formula, space group, functional, result
(0001) MgAs2O6 surface, P-31m, r²SCAN, surface energy 1.1 J/m2
Sn5SbTe4, I4/mmm, r2SCAN+rVV10, "spin polarisation of the current, negative for the minority spin 0.00 %; root-mean-square Fermi velocity 6.49 10⁵ m/s; lowest plasma frequency of any direction 2.46 eV; resistivity times mean free path 36.7 10⁻¹⁶ Ω m²; resistivity times mean free path, along the best axis 30.9 10⁻¹⁶ Ω m²; resistivity times mean free path, along the worst axis 58.3 10⁻¹⁶ Ω m²"